| compound | system | functional | remark | standard Gibbs energy change at 25 °C [kJ/mol] |
|---|---|---|---|---|
| the aqueous conversion of [SrF(OH)(H2O)6] (distorted dodecahedral, singlet) to [SrF(OH)(H2O)4] (trigonal prismatic, singlet) | balanced by liquid water | ωB97M-V/SMD//B3LYP-D4 with no outer waters | not checked against measurements | 8.6 |